Calculated properties

| Formula | Space group | Case | Functional | Remark | Result |
|---|---|---|---|---|---|
| gas-phase dissociation GeMe(vinyl) → GeMe + C2H3 | - | - | CCSD(T)//ωB97X-D3(BJ) | not checked against measurements | D_0 3.21 eV |
| GaN | P63mc | interstitial Li at the threading edge (a-type) dislocation, Burgers vector 1/3⟨11-20⟩, line along [0001], glide plane (1-100), core structure: 5/7 ring, one defect per 10.4 Å of line | r2SCAN | this method missed its lab check in Si | binding energy to the dislocation in charge state +1 (positive = attractive) 1.87 eV |
| aqueous cleavage of the Si-F bond of Si(OSiH3)3-F (a cluster model of fluorinated SiO2) by acid hydrolysis with H3O⁺ | - | 3 additional explicit water molecules, 1 M etchant, associative pathway, not the lowest path found | ωB97M-V/SMD//B3LYP-D4 | this method missed its lab check; probably too high, as the hydronium must stay beside the bond | effective activation Gibbs energy at 25 °C (maximum rise above the lowest preceding minimum, reactants included) 110.5 kJ mol⁻¹ |
| Ga<sub>2</sub>O<sub>3</sub> in the amorphous phase | - | Ga atom (bonded to 5 O at 1.87 to 1.96 Å) (the lower in coupling of 2 such), melt-quench model no. 3, without defects | r²SCAN with semicore states | such values missed their lab check; a learned potential made the glass | ⁷¹Ga quadrupolar coupling constant C_Q -12.6 MHz |
| substitutional H on one Al site 5.3 Å below the Al-terminated Al<sub>3</sub>Ta(110) surface | - | H sits at the side of the vacancy, whose formation is included | r²SCAN+rVV10 on rescaled rev-vdW-DF2 geometries | the same calculation in rev-vdW-DF2 missed its lab check on pure metals | substitution energy (H taken from gaseous ½ H2, Al returned to solid Al) 2.57 eV |
| W-doped Σ5 (001) twist grain boundary in bcc Mo | - | substitutional at the most open Mo site, one solute per 0.99 nm² | r2SCAN | this method missed its lab check | solute segregation energy, referenced to a substitutional site in bulk Mo (negative values favour segregation) 0.12 eV |
| amorphous Al<sub>2</sub>O<sub>3</sub> with 7.2 OH/nm² | - | reaction O-H* + MoO2Cl2 → O-MoO2Cl* + HCl at a full inhibitor layer of butylphosphonic acid (bound by BuPO3H2 + OH* → PC4H10O3* + H2O; 5.4 per nm²), less one molecule per cell,, 1.11 nm² periodic slab model | rev-vdW-DF2//r²SCAN+rVV10 | not checked against measurements; one patch of a glass that a learned potential made; the reference layer relaxed to a lower form; the slab has a lower form | E(adsorbed products) − E(separated reactants) 0.02 eV; net reaction energy with reactants and products at infinite separation -0.65 eV |
| wurtzite BeO | P63mc | interstitial H, charge -1, C3v symmetry, local vibrational mode: the highest of 2, 2-fold degenerate | RPBE at r²SCAN's lattice | - | harmonic wavenumber 2036 cm-1 |